In5AgTe3 (P-62m); PET-OMAD-S (machine-learned potential); heat of formation: -0.02 eV/atom
TaMo4CN4 (P-6m2, no. 187); GGA-PBE; heat of formation: -0.47 eV/atom
Co2NiCu2 (Imm2, no. 44); GGA-PBEsol; heat of formation: 0.12 eV/atom
VMn4CdO8 (C2, no. 5); PBE+U; heat of formation: -2.04 eV/atom